At the HSE06@PBE level, the (112̄0) surface plane of trigonal CaBe₂CS [P3m1] (5.1 Å film) shows an ionization energy of 3.82 eV.